Crystal	Space group	Functional	Result
Ag2CdF4	Cmmm	DFT (r2SCAN)	average Bader charge of Ag 0.77 e; average Bader charge of Cd 1.47 e; average Bader charge of F -0.75 e
β-PaH3	Pm-3n	DFT (r2SCAN)	average Bader charge of Pa 1.85 e; average Bader charge of H -0.62 e